We ran PBE on Ag2FI (R-3m) and found that its calculated E_gap is 0.00 eV.